Simulation summary

## AgNaSn2Br6 (space group R3)
PBEsol results
atomic volume: 31 Å³ per atom

## Sc2TiCu3 (space group Cmmm)
HSE03 results
magnetization M: 0.3 μ_B/atom

## ThOHBr (space group R-3m, No. 166)
rVV10 results
electron band mass: 2.71 m_e

## HfZrTiSeS5 (space group Cm, No. 8)
rVV10 results
E_f: -1.5 eV/atom